Simulation summary

[r2SCAN] In2Ga3AsSb4 (R3m), (11-20) surface, 6.6 Å film: calculated band gap = 0.42 eV
[r2SCAN+D3(BJ)] S1 Sb1 Sc1 Se2 (Pm, #6): calculated band gap = 0.83 eV